Task: estimate the a learned potential, on slabs that it relaxed and DFT didn't result for Rb3Sr5Ru4MoRe3O32 [P-4].
Answer: area-weighted surface energy of the Wulff shape (MLIP-relaxed slabs, no DFT relaxation) 0.38 J/m^2, percentage area of the dominant form in the equilibrium habit, from slabs optimised with a machine-learned interatomic potential and not DFT 40 %, flatness of the Wulff construction from slabs optimized with a machine-learned interatomic potential and not with DFT 1.98, elongation of the Wulff polyhedron based on surface slabs relaxed by a machine-learned force field instead of DFT 1 and sphericity Ψ of the Wulff construction from slabs optimized with a machine-learned interatomic potential and not with DFT 0.86

Task: estimate the r²SCAN result for the (0 1 0) surface of osmium zinc aluminum germanide Os4ZnAl6Ge [P2] (remark: may be polar).
Answer: specific surface energy 2.2 J/m^2

Q: What does r2SCAN+rVV10 give for the (0 1 0) surface of Ba-Ga compound Ba8Ga3 [C2/m]?
A: The workfunction is 2.7 eV.

Q: What does r²SCAN give for Sc2CuC2 [I4/mmm]?
A: The magnetic moment is 0.0 μ_B/atom.

Task: estimate the r²SCAN result for La2B12H [P4/mmm].
Answer: ΔH_f -0.5 eV atom⁻¹

Task: estimate the r2SCAN+U result for NiScAlO4 [P4122].
Answer: cell volume per atom 10 A^3/atom

Task: estimate the r²SCAN result for the (10-10) surface of cadmium zirconium nitride CdZr4N3 [P6_3/mmc].
Answer: workfunction 3.1 eV

Q: What does r²SCAN give for the (1 3 0) surface of strontium hafnium nitride Sr5Hf2N6 [C2/m]?
A: The specific surface energy is 0.4 J/m^2.

Task: estimate the r²SCAN result for the (1 1 0) surface of lutetium scandium tungsten nitride Lu2Sc4WN8 [Imm2].
Answer: specific surface energy 2.2 J/m^2

Q: What does HSE give for wurtzite BeSe?
A: The cell volume per atom is 17 A^3/atom.

Task: estimate the GGA-PBEsol result for the (11-21) surface of lithium beryllium zinc phosphide Li18BeZn5P3 [P31m].
Answer: specific surface energy 0.8 J/m^2

Task: estimate the r²SCAN result for the (1 1 0) surface of zinc beryllium telluride ZnBeTe2 [I-42d].
Answer: specific surface energy 0.4 J/m^2